crystal; system; functional; remark; NQCC C_Q for Ga-71 [MHz]
amorphous InGaZnO4 generated with a cooling rate of 3 K/ps; Ga atom (bonded to 5 O at 1.89 to 2.02 Å), sample 8, generated by quenching, no defect introduced; LAK on r2SCAN geometries; "such values missed their lab check; a learned potential made the glass"; 12.0